DFT results

PBEsol on HSE06 geometries predicts that a complex of substitutional Y on the Hf site and substitutional Lu on the Hf site (Y_Hf–Lu_Hf) in m-hafnium oxide (charge state -1, total spin 1/2, approximate point group C1) (remark: this charge is never the stable one) has a spin population summed over all Hf atoms of -0.03 electrons, a spin population summed over all Lu atoms of 0.01 electrons, a spin population summed over all O atoms of 1.02 electrons and a spin population summed over all Y atoms of -0.01 electrons.
r2SCAN on HSE06 geometries gives a complex of the O vacancy and a Si-on-Hf antisite (V_O–Si_Hf) in hafnon (hafnium silicate) (charge state -1, total spin 1/2, approximate point group C1) a spin population summed over all Hf atoms of 0.02 electrons, a spin population summed over all O atoms of 0.31 electrons and a spin population summed over all Si atoms of 0.67 electrons.